Calculated properties

At the r2SCAN+rVV10 level, one O2 molecule on free-standing nanoporous graphene (one C6 ring removed, 6 edge atoms each passivated by one H) (physisorbed) shows an O-O bond distance in the molecule of 1.226 Å, a maximum displacement d_max of any atom in the sheet of 0.14 Å and a net spin magnetisation of 2 Bohr magnetons.